According to harmonic transition-state theory on optB88-vdW//rev-vdW-DF2, the dissociation step *CHCCHC → *CCHC + *CH on O/Ir(111) with 5.8 O atoms per nm² already on the surface (lateral cell area: 1.03 nm²) (remark: the same calculation in rev-vdW-DF2 missed its lab check on clean surfaces' barriers; the barrier may be too high, as the path starts above the reactants' lowest state; the layer rearranges into a higher form than its reference, and a lower one may exist) has a log10(kf/s⁻¹) at 200 °C of -4.7, a log10(kf/s⁻¹) at 300 °C of -1.7, a log10(kf/s⁻¹) at 400 °C of 0.5 and a common logarithm of the rate constant of the back reaction in s⁻¹ per site, at 300 °C and unit coverages of -1.1. At the r²SCAN level, a Ga atom (bonded to 3 O; to 4 O without the defect; 1.77 Å from the defect) at an O vacancy (charge 0; the missing O was bonded to 3 Ga; nearest metals Ga at 1.5 Å, Ga at 1.8 Å, Ga at 2.4 Å, Zn at 3.2 Å and Ga at 3.5 Å) in Ga-Zn-O in the amorphous phase (Ga:Zn at. ratio 5:1) (remark: such values missed their lab check; a learned potential made the glass) shows a ⁷¹Ga quadrupole coupling C_Q (eQV_zz/h) of 16.1 MHz and a quadrupolar asymmetry parameter ηQ of 0.87. At the LAK on r2SCAN geometries level, a Ga atom (neighbours O at 1.84, 1.86 and 1.87 Å; H at 1.60 Å; nearest metal Zn at 3.06 Å; 1.6 Å from the defect) at an O vacancy holding one H (charge 0; as H on metal; the missing O was bonded to 2 Ga and 1 Zn; nearest metals Ga at 1.8 Å, Ga at 2.0 Å, Zn at 2.4 Å, Ga at 3.6 Å and Ga at 3.6 Å) in amorphous Ga-Zn oxide (Ga:Zn = 2:1) (remark: a learned potential made the glass; it may ionize in a larger cell; this form is never the stable one in HSE06) shows a s-projected atomic spin population (PAW sphere) of 0.037 electrons, a spin-up minus spin-down p occupancy of the atom's PAW sphere of 0.034 electrons and a nd↑ − nd↓ in the atom's PAW sphere of 0.002 electrons. At the PBEsol ΔSCF on r2SCAN+rVV10 geometries level, a C atom (in C2H6Al; bonded to 3 H and Al) of reacted AlHMe2 (split into C2H6Al (on Si and Ti) and H (on Si and Ti)) on bare C54-TiSi2(001) (coverage 0.64 per nm²) (remark: its lab check passed, but had no case like this; the thin slab distorts; the surface is metastable, as it has a lower form; other products may be lower) shows a C 1s core-level binding energy relative to EF (calibrated against one experimental peak) of 284.17 eV. According to r²SCAN, a substrate-free layer, 0.49 nm thick, parallel to the (100) plane of PtAl2 (platinum dialuminide) [Fm-3m] (3-layer slab, Al-terminated on both sides) (remark: not checked against measurements) has an excess energy with respect to bulk at 0 K with metallic aluminum as the reference for surplus atoms of 0.640 eV/atom and an E_excess/A_nominal at 0 K (surplus atoms vs. metallic Al) of 1.47 J/m². At the HSE06 + one-dimensional multiphonon theory level, the V_O-C_O associate in monoclinic hafnium dioxide [P21/c] (on O bonded to 4 Hf at 2.20 Å on average and O bonded to 3 Hf at 2.08 Å on average, magnetization 1 μB per cell at charge -1 and 0 μB per cell at charge -2, not the lowest-energy form at charge -2) (remark: such values missed their lab check badly, and real capture can be far faster) shows an electron capture cross-section σn at 300 K via direct multiphonon emission, defect charge q = -1 before capture of 5.6e-18 cm², an electron capture cross-section σn at 150 K via direct multiphonon emission, defect charge q = -1 before capture of 1.6e-18 cm², an electron capture cross-section σn at 450 K via direct multiphonon emission, defect charge q = -1 before capture of 9.1e-18 cm², a nonradiative electron capture coefficient at 300 K, direct multiphonon emission, for a center initially in charge state -1 of 5.3e-11 cm³/s and a thermal activation energy of σn near 300 K, electron capture at q = -1 of 0.04 eV. At the HSE06 level, the F_i-Si_Ga associate in InGaZnO4 (indium gallium zinc oxide) [P2/m] (no cation disorder, net spin moment 1 μB in charge state +1 and 0 μB in charge state 0, charge state 0 being a metastable configuration) (remark: the same atoms are lower as another defect) shows a mass-weighted structural difference ΔQ = (Σ mi ΔR_i²)^½ between charge states +1 and 0 of 7.55 amu^½ Å and a maximum displacement of any atom between the q = +1 and q = 0 geometries of 0.76 Å. At the r2SCAN + dilute-defect thermodynamics level, WSi2 [I4/mmm] (0.2 at.% excess W) (remark: this method missed its lab check on diffusion in compounds; a lower path may exist; may not be converged with the cell's size) shows an Ea = E_f + Em for diffusion in the ab plane mediated by Si antisite-vacancy pairs at 300 °C, effective value of 17.25 eV and an effective activation energy for W interstitial-mediated diffusion in the basal plane at 300 °C (formation + migration) of 8.72 eV.